Relaxed structures from a DFT study of Ag on Au's site at the 1/2⟨110⟩ 60° dislocation in Au (Fm-3m)

They can include metastable forms and reference structures, such as a clean host or a free molecule. Learned potentials proposed many of the starting structures, and made any amorphous part.

The defect in the dipole's cell (AgAu629), relaxed in PBEsol with the first 429 atoms held:
630
Lattice="43.9403 0 -0.7218 1.2405 28.2963 0.7132 0 0 8.6613" pbc="T T T"
Au 36.045 0.956 -0.277
Au 20.598 1.246 -0.286
Au 27.482 3.318 -0.309
Au 32.586 3.256 -0.284
Au 22.343 3.484 -0.265
Au 42.462 10.467 -0.264
Au 44.093 12.923 -0.321
Au 37.706 3.279 -0.156
Au 29.203 5.614 -0.243
Au 34.266 5.583 -0.192
Au 24.117 5.735 -0.234
Au 30.933 7.942 -0.177
Au 25.957 8.037 -0.189
Au 40.888 8.031 -0.162
Au 37.557 10.347 -0.157
Au 39.202 12.779 -0.186
Au 40.848 15.215 -0.201
Au 42.473 17.647 -0.219
Au 41.219 1.049 -0.068
Au 39.33 5.637 -0.109
Au 35.922 7.942 -0.146
Au 42.842 3.41 -0.025
Au 3.418 10.666 0.269
Au 1.867 8.208 0.388
Au 1.799 15.387 0.369
Au 20.11 27.293 0.397
Au 40.818 26.998 0.543
Au 42.774 22.468 0.58
Au 0.494 5.775 0.713
Au 44.384 24.811 0.692
Au 2.457 1.239 0.805
Au 4.097 3.591 0.917
Au 7.662 1.351 1.085
Au 30.035 3.273 1.136
Au 18.012 1.334 1.193
Au 12.848 1.4 1.218
Au 35.143 3.259 1.212
Au 24.919 3.391 1.15
Au 19.751 3.582 1.217
Au 31.735 5.588 1.218
Au 26.666 5.664 1.198
Au 21.545 5.822 1.233
Au 5.761 5.899 1.224
Au 43.357 8.107 1.224
Au 40.011 10.398 1.245
Au 41.647 12.837 1.196
Au 43.294 15.285 1.17
Au 38.634 0.983 1.28
Au 9.334 3.659 1.262
Au 14.542 3.7 1.284
Au 36.798 5.597 1.295
Au 16.305 5.97 1.303
Au 33.429 7.931 1.283
Au 28.44 7.978 1.257
Au 38.409 7.977 1.301
Au 23.492 8.119 1.263
Au 18.646 8.322 1.307
Au 41.597 20.023 1.274
Au 43.805 1.14 1.448
Au 40.27 3.332 1.357
Au 41.872 5.698 1.374
Au 11.007 5.981 1.366
Au 9.122 8.33 1.445
Au 13.89 8.419 1.369
Au 20.42 10.669 1.357
Au 15.572 10.831 1.417
Au 10.721 10.801 1.496
Au 12.356 13.234 1.533
Au 17.24 13.196 1.471
Au 18.917 15.545 1.533
Au 4.005 22.616 1.545
Au 2.067 27.171 1.468
Au 5.866 10.718 1.619
Au 7.485 13.149 1.627
Au 9.132 15.587 1.625
Au 14.023 15.634 1.564
Au 10.79 18.008 1.618
Au 15.715 18.008 1.606
Au 7.477 20.34 1.625
Au 12.456 20.394 1.639
Au 9.081 22.722 1.625
Au 5.604 24.982 1.56
Au 7.237 27.334 1.633
Au 4.296 8.295 1.67
Au 4.246 15.476 1.737
Au 5.88 17.917 1.686
Au 2.531 20.204 1.712
Au 17.445 20.357 1.665
Au 14.144 22.739 1.703
Au 10.732 25.063 1.705
Au 0.971 10.565 1.813
Au 2.598 13.026 1.765
Au 0.98 17.745 1.847
Au 15.841 25.058 1.786
Au 12.407 27.382 1.825
Au 17.54 27.356 1.858
Au 41.772 24.726 1.986
Au 43.414 27.073 2.108
Au 1.488 3.501 2.22
Au 3.093 5.848 2.314
Au 5.052 1.319 2.366
Au 36.045 0.956 2.61
Au 20.598 1.246 2.601
Au 10.262 1.38 2.627
Au 27.482 3.318 2.578
Au 32.586 3.256 2.603
Au 22.343 3.484 2.622
Au 6.723 3.623 2.591
Au 29.203 5.614 2.644
Au 42.462 10.467 2.623
Au 44.093 12.923 2.566
Au 44.024 20.101 2.555
Au 15.429 1.388 2.66
Au 37.706 3.279 2.731
Au 11.938 3.695 2.737
Au 17.148 3.66 2.698
Au 34.266 5.583 2.695
Au 24.117 5.735 2.653
Au 18.942 5.908 2.709
Au 30.933 7.942 2.711
Au 35.922 7.942 2.741
Au 25.957 8.037 2.698
Au 40.888 8.031 2.725
Au 21.054 8.219 2.725
Au 37.557 10.347 2.73
Au 39.202 12.779 2.701
Au 40.848 15.215 2.687
Au 42.473 17.647 2.668
Au 41.219 1.049 2.819
Au 39.33 5.637 2.779
Au 8.383 5.939 2.796
Au 13.651 5.997 2.784
Au 11.514 8.386 2.846
Au 16.263 8.397 2.781
Au 22.843 10.556 2.78
Au 17.998 10.77 2.828
Au 42.842 3.41 2.863
Au 13.146 10.839 2.897
Au 19.678 13.114 2.891
Au 14.798 13.238 2.943
Au 1.439 22.538 2.922
Au 3.031 24.902 2.941
Au 6.713 8.3 2.967
Au 8.297 10.752 2.992
Au 9.92 13.196 3.019
Au 11.576 15.624 3.033
Au 16.472 15.608 2.99
Au 18.173 17.963 3.049
Au 6.548 22.679 3.028
Au 4.653 27.264 2.984
Au 5.044 13.1 3.134
Au 6.69 15.538 3.118
Au 8.333 17.971 3.086
Au 13.252 18.023 3.052
Au 4.998 20.283 3.091
Au 9.963 20.378 3.069
Au 14.952 20.387 3.098
Au 11.613 22.74 3.112
Au 8.168 25.039 3.072
Au 3.418 10.666 3.156
Au 3.428 17.845 3.199
Au 16.676 22.719 3.165
Au 18.393 25.019 3.232
Au 13.289 25.069 3.204
Au 9.827 27.364 3.191
Au 1.867 8.208 3.275
Au 1.799 15.387 3.256
Au 20.11 27.293 3.284
Au 14.975 27.384 3.3
Au 40.818 26.998 3.43
Au 42.774 22.468 3.467
Au 0.494 5.775 3.6
Au 44.384 24.811 3.579
Au 2.457 1.239 3.692
Au 4.097 3.591 3.804
Au 7.662 1.351 3.972
Au 30.035 3.273 4.023
Au 24.919 3.391 4.037
Au 18.012 1.334 4.08
Au 12.848 1.4 4.105
Au 35.143 3.259 4.099
Au 19.751 3.582 4.104
Au 9.334 3.659 4.149
Au 31.735 5.588 4.105
Au 26.666 5.664 4.085
Au 21.545 5.822 4.12
Au 5.761 5.899 4.111
Au 28.44 7.978 4.144
Au 43.357 8.107 4.111
Au 40.011 10.398 4.132
Au 41.647 12.837 4.083
Au 43.294 15.285 4.057
Au 38.634 0.983 4.167
Au 40.27 3.332 4.244
Au 14.542 3.7 4.171
Au 36.798 5.597 4.182
Au 16.305 5.97 4.191
Au 33.429 7.931 4.17
Au 38.409 7.977 4.188
Au 23.492 8.119 4.15
Au 18.646 8.322 4.194
Au 20.42 10.669 4.245
Au 41.597 20.023 4.161
Au 43.805 1.14 4.335
Au 41.872 5.698 4.261
Au 11.007 5.981 4.253
Au 9.122 8.33 4.332
Au 13.89 8.419 4.257
Au 15.572 10.831 4.304
Au 10.721 10.801 4.383
Au 12.356 13.234 4.42
Au 17.24 13.196 4.358
Au 18.917 15.545 4.42
Au 4.005 22.616 4.433
Au 5.604 24.982 4.447
Au 2.067 27.171 4.355
Au 5.866 10.718 4.506
Au 7.485 13.149 4.514
Au 9.132 15.587 4.512
Au 14.023 15.634 4.451
Au 10.79 18.008 4.505
Au 15.715 18.008 4.493
Au 7.477 20.34 4.512
Au 12.456 20.394 4.526
Au 9.081 22.722 4.512
Au 7.237 27.334 4.52
Au 4.296 8.295 4.557
Au 4.246 15.476 4.624
Au 5.88 17.917 4.573
Au 2.531 20.204 4.599
Au 17.445 20.357 4.552
Au 14.144 22.739 4.59
Au 10.732 25.063 4.592
Au 0.971 10.565 4.7
Au 2.598 13.026 4.652
Au 0.98 17.745 4.734
Au 15.841 25.058 4.673
Au 12.407 27.382 4.712
Au 17.54 27.356 4.746
Au 41.772 24.726 4.873
Au 43.414 27.073 4.996
Au 1.488 3.501 5.107
Au 3.093 5.848 5.201
Au 5.052 1.319 5.253
Au 44.024 20.101 5.442
Au 36.045 0.956 5.497
Au 20.598 1.246 5.488
Au 10.262 1.38 5.514
Au 15.429 1.388 5.547
Au 27.482 3.318 5.465
Au 32.586 3.256 5.49
Au 22.343 3.484 5.51
Au 6.723 3.623 5.478
Au 29.203 5.614 5.531
Au 24.117 5.735 5.54
Au 42.462 10.467 5.51
Au 44.093 12.923 5.453
Au 37.706 3.279 5.618
Au 11.938 3.695 5.624
Au 17.148 3.66 5.586
Au 34.266 5.583 5.582
Au 18.942 5.908 5.596
Au 30.933 7.942 5.598
Au 35.922 7.942 5.628
Au 25.957 8.037 5.586
Au 40.888 8.031 5.612
Au 21.054 8.219 5.612
Au 37.557 10.347 5.617
Au 39.202 12.779 5.588
Au 40.848 15.215 5.574
Au 42.473 17.647 5.555
Au 41.219 1.049 5.706
Au 39.33 5.637 5.666
Au 8.383 5.94 5.683
Au 13.651 5.997 5.671
Au 11.514 8.386 5.733
Au 16.263 8.397 5.668
Au 22.843 10.556 5.667
Au 17.998 10.77 5.715
Au 42.842 3.41 5.75
Au 13.145 10.839 5.784
Au 19.678 13.114 5.778
Au 14.798 13.238 5.83
Au 1.439 22.538 5.809
Au 3.031 24.902 5.828
Au 6.713 8.3 5.855
Au 8.297 10.752 5.879
Au 9.92 13.196 5.906
Au 11.576 15.624 5.92
Au 16.472 15.608 5.877
Au 13.252 18.023 5.939
Au 18.173 17.963 5.936
Au 6.548 22.679 5.916
Au 4.653 27.264 5.871
Au 3.418 10.666 6.043
Au 5.044 13.1 6.021
Au 6.69 15.538 6.005
Au 8.333 17.971 5.973
Au 4.998 20.283 5.978
Au 9.963 20.378 5.956
Au 14.952 20.387 5.985
Au 11.613 22.74 5.999
Au 8.168 25.039 5.959
Au 1.799 15.387 6.143
Au 3.428 17.845 6.086
Au 16.676 22.719 6.052
Au 18.393 25.019 6.119
Au 13.289 25.069 6.091
Au 9.827 27.364 6.078
Au 1.867 8.208 6.162
Au 20.11 27.293 6.171
Au 14.975 27.384 6.187
Au 40.818 26.998 6.317
Au 42.774 22.468 6.354
Au 0.494 5.775 6.487
Au 44.384 24.811 6.466
Au 2.457 1.239 6.579
Au 4.097 3.591 6.692
Au 7.662 1.351 6.859
Au 30.035 3.273 6.91
Au 24.919 3.391 6.925
Au 43.294 15.285 6.944
Au 18.012 1.334 6.968
Au 12.848 1.4 6.992
Au 35.143 3.259 6.987
Au 19.751 3.582 6.991
Au 9.334 3.659 7.037
Au 31.735 5.588 6.992
Au 26.666 5.664 6.973
Au 21.545 5.822 7.007
Au 5.761 5.899 6.998
Au 28.44 7.978 7.031
Au 23.492 8.119 7.038
Au 43.357 8.107 6.999
Au 40.011 10.398 7.019
Au 41.647 12.837 6.971
Au 41.597 20.023 7.048
Au 38.634 0.983 7.053
Au 40.27 3.332 7.131
Au 14.542 3.7 7.058
Au 36.798 5.597 7.069
Au 41.872 5.698 7.149
Au 11.007 5.981 7.14
Au 16.305 5.97 7.078
Au 33.429 7.931 7.057
Au 38.409 7.977 7.075
Au 18.646 8.322 7.081
Au 13.89 8.419 7.144
Au 20.42 10.669 7.131
Au 43.805 1.14 7.223
Au 9.122 8.33 7.219
Au 15.572 10.831 7.191
Au 17.24 13.196 7.245
Au 2.067 27.171 7.242
Au 10.721 10.801 7.27
Au 12.356 13.234 7.307
Au 18.917 15.545 7.307
Au 14.023 15.634 7.338
Au 4.005 22.616 7.32
Au 5.604 24.982 7.334
Au 4.296 8.295 7.444
Au 5.866 10.718 7.393
Au 7.485 13.149 7.402
Au 9.132 15.587 7.399
Au 10.79 18.008 7.392
Au 15.715 18.008 7.38
Au 7.477 20.34 7.399
Au 12.456 20.394 7.413
Au 17.445 20.357 7.439
Au 9.081 22.722 7.399
Au 7.237 27.334 7.407
Au 2.598 13.026 7.539
Au 4.246 15.476 7.511
Au 5.88 17.917 7.461
Au 2.531 20.204 7.486
Au 14.144 22.739 7.477
Au 10.732 25.063 7.479
Au 0.971 10.565 7.586
Au 0.98 17.745 7.621
Au 15.841 25.058 7.56
Au 12.407 27.382 7.599
Au 17.54 27.356 7.633
Au 41.772 24.726 7.76
Au 43.414 27.073 7.883
Au 1.488 3.502 7.994
Au 5.052 1.319 8.14
Au 3.093 5.848 8.088
Au 44.024 20.101 8.33
Au 10.262 1.38 8.401
Au 15.429 1.388 8.434
Au 6.723 3.623 8.365
Au 11.938 3.695 8.511
Au 17.148 3.66 8.472
Au 18.942 5.908 8.483
Au 21.054 8.219 8.499
Au 8.383 5.939 8.569
Au 13.651 5.997 8.558
Au 11.514 8.386 8.62
Au 16.263 8.397 8.555
Au 22.843 10.556 8.554
Au 17.998 10.77 8.602
Au 6.713 8.3 8.741
Au 13.146 10.839 8.671
Au 19.678 13.114 8.665
Au 14.798 13.238 8.717
Au 1.439 22.538 8.695
Au 3.031 24.902 8.715
Au 8.297 10.752 8.766
Au 9.92 13.196 8.793
Au 11.576 15.624 8.807
Au 16.472 15.608 8.764
Au 13.252 18.023 8.826
Au 18.173 17.963 8.823
Au 9.963 20.378 8.843
Au 6.548 22.679 8.802
Au 8.168 25.039 8.846
Au 4.653 27.264 8.757
Au 5.044 13.1 8.908
Au 6.69 15.538 8.892
Au 8.333 17.971 8.86
Au 4.998 20.283 8.865
Au 14.952 20.387 8.872
Au 11.613 22.74 8.886
Au 16.676 22.719 8.939
Au 3.428 17.845 8.973
Au 18.393 25.019 9.006
Au 13.289 25.069 8.977
Au 9.827 27.364 8.965
Au 14.975 27.384 9.074
Au 30.898 0.944 -0.378
Au 25.762 1.048 -0.359
Au 32.637 10.304 -0.126
Au 27.719 10.376 -0.125
Au 29.42 12.73 -0.063
Au 34.316 12.699 -0.103
Au 35.973 15.123 -0.088
Au 37.597 17.568 -0.06
Au 24.541 12.893 -0.035
Au 31.094 15.097 -0.012
Au 26.217 15.232 0.038
Au 32.747 17.49 0.035
Au 39.181 20.023 -0.029
Au 21.354 15.452 0.076
Au 27.905 17.588 0.1
Au 23.053 17.79 0.147
Ag 29.641 19.938 0.145
Au 34.385 19.934 0.082
Au 32.184 22.323 0.144
Au 37.483 22.38 0.122
Au 24.844 20.127 0.201
Au 19.93 20.302 0.224
Au 26.944 22.428 0.214
Au 33.923 24.623 0.186
Au 28.723 24.678 0.228
Au 21.759 22.606 0.272
Au 39.145 24.696 0.317
Au 23.529 24.859 0.302
Au 30.441 26.946 0.265
Au 35.606 26.939 0.291
Au 25.272 27.097 0.325
Au 33.467 0.941 1.094
Au 28.332 0.98 1.065
Au 23.183 1.143 1.117
Au 30.175 10.325 1.318
Au 35.1 10.314 1.309
Au 25.275 10.454 1.324
Au 36.76 12.732 1.305
Au 38.408 15.169 1.305
Au 40.026 17.601 1.316
Au 31.868 12.695 1.364
Au 26.978 12.798 1.394
Au 22.11 13.006 1.427
Au 33.535 15.09 1.397
Au 35.174 17.518 1.435
Au 28.654 15.149 1.457
Au 23.786 15.341 1.501
Au 30.324 17.508 1.517
Au 36.774 19.989 1.486
Au 25.478 17.678 1.57
Au 20.619 17.889 1.601
Au 32.011 19.904 1.558
Au 27.258 20.022 1.617
Au 34.849 22.34 1.559
Au 29.558 22.358 1.62
Au 31.324 24.631 1.643
Au 22.399 20.224 1.661
Au 40.107 22.42 1.679
Au 24.329 22.52 1.692
Au 19.211 22.674 1.725
Au 36.532 24.659 1.655
Au 26.12 24.759 1.708
Au 33.023 26.926 1.705
Au 27.857 27.006 1.733
Au 20.953 24.951 1.774
Au 38.205 26.967 1.826
Au 22.687 27.201 1.807
Au 30.898 0.944 2.509
Au 25.761 1.049 2.528
Au 32.637 10.303 2.76
Au 27.719 10.376 2.763
Au 29.42 12.73 2.824
Au 34.316 12.698 2.784
Au 35.973 15.123 2.799
Au 37.597 17.567 2.827
Au 24.542 12.894 2.852
Au 31.096 15.09 2.876
Au 26.219 15.233 2.925
Au 32.75 17.485 2.922
Au 39.182 20.023 2.857
Au 21.354 15.452 2.963
Au 27.901 17.578 2.987
Au 23.053 17.79 3.034
Au 29.641 19.939 3.023
Au 34.39 19.933 2.972
Au 32.206 22.329 3.032
Au 37.483 22.38 3.009
Au 24.838 20.126 3.09
Au 19.929 20.302 3.111
Au 26.924 22.432 3.103
Au 33.928 24.627 3.073
Au 28.716 24.681 3.116
Au 21.758 22.605 3.159
Au 39.145 24.696 3.205
Au 23.527 24.859 3.189
Au 30.44 26.946 3.152
Au 35.607 26.94 3.178
Au 25.271 27.097 3.212
Au 33.466 0.941 3.981
Au 28.333 0.979 3.952
Au 23.183 1.143 4.005
Au 30.175 10.325 4.205
Au 35.1 10.313 4.196
Au 25.275 10.454 4.212
Au 36.76 12.732 4.192
Au 38.408 15.169 4.192
Au 40.027 17.601 4.203
Au 31.869 12.691 4.252
Au 26.978 12.798 4.281
Au 22.11 13.006 4.314
Au 28.654 15.147 4.346
Au 33.537 15.088 4.286
Au 35.175 17.517 4.323
Au 23.787 15.341 4.388
Au 30.324 17.505 4.402
Au 32.012 19.906 4.446
Au 36.78 19.988 4.373
Au 34.856 22.342 4.447
Au 25.479 17.678 4.458
Au 20.619 17.889 4.489
Au 27.255 20.024 4.505
Au 22.394 20.224 4.549
Au 29.551 22.363 4.508
Au 31.322 24.629 4.529
Au 36.533 24.66 4.542
Au 40.108 22.42 4.566
Au 24.325 22.521 4.579
Au 19.211 22.674 4.612
Au 26.117 24.762 4.596
Au 33.022 26.925 4.592
Au 27.855 27.01 4.62
Au 20.953 24.951 4.661
Au 38.206 26.967 4.713
Au 22.688 27.2 4.694
Au 30.898 0.944 5.396
Au 25.761 1.049 5.416
Au 32.637 10.303 5.648
Au 27.72 10.376 5.65
Au 29.42 12.729 5.711
Au 34.317 12.698 5.672
Au 24.542 12.894 5.739
Au 35.974 15.122 5.687
Au 37.598 17.567 5.715
Au 39.183 20.023 5.746
Au 31.095 15.092 5.761
Au 26.219 15.234 5.813
Au 21.354 15.452 5.849
Au 32.75 17.486 5.808
Au 27.902 17.579 5.877
Au 23.054 17.79 5.921
Au 29.64 19.943 5.926
Au 34.391 19.933 5.854
Au 32.206 22.329 5.919
Au 37.483 22.381 5.897
Au 24.838 20.126 5.972
Au 19.928 20.302 6
Au 26.924 22.433 5.99
Au 21.759 22.605 6.046
Au 33.928 24.627 5.96
Au 28.716 24.682 6
Au 30.441 26.946 6.039
Au 39.145 24.696 6.092
Au 23.528 24.859 6.077
Au 35.607 26.94 6.065
Au 25.272 27.097 6.1
Au 28.332 0.979 6.839
Au 33.467 0.941 6.868
Au 23.183 1.143 6.892
Au 30.175 10.325 7.093
Au 35.1 10.313 7.083
Au 25.276 10.454 7.098
Au 31.869 12.695 7.139
Au 36.761 12.732 7.08
Au 38.408 15.169 7.079
Au 40.027 17.601 7.091
Au 26.977 12.799 7.168
Au 22.11 13.007 7.201
Au 28.654 15.148 7.234
Au 33.535 15.09 7.172
Au 35.173 17.518 7.209
Au 23.787 15.342 7.276
Au 30.325 17.509 7.291
Au 25.478 17.679 7.346
Au 32.011 19.904 7.333
Au 36.775 19.989 7.261
Au 34.85 22.341 7.335
Au 20.619 17.888 7.375
Au 27.257 20.021 7.394
Au 22.399 20.224 7.436
Au 29.556 22.362 7.393
Au 31.324 24.631 7.415
Au 36.532 24.659 7.43
Au 40.108 22.419 7.453
Au 24.329 22.52 7.468
Au 19.211 22.674 7.499
Au 26.119 24.759 7.485
Au 20.953 24.951 7.549
Au 33.023 26.925 7.479
Au 27.857 27.006 7.508
Au 38.206 26.967 7.6
Au 22.687 27.201 7.581
